Compound  Case  Method  Remark  Size of the quadrupole coupling C_Q of ²H (mean over the 7 sites where it's bonded to 1 Ga and 1 Zn) [MHz]  Size of the quadrupole coupling C_Q of ²H (mean over the 3 sites where it's bonded to 2 In) [MHz]  Size of the quadrupole coupling C_Q of ²H (mean over the 7 sites where it's bonded to 1 In and 1 Zn) [MHz]
low-density non-crystalline InGaZnO4 (mass density 5.24 g/cm³)  H on metal at an O vacancy holding one H (charge +1)  LAK on r²SCAN geometries  such values missed their lab check, which had only other elements; a learned potential made the glass; some sites aren't minima in HSE06; some sites include a lasting rearrangement of the glass  0.084  0.060  0.057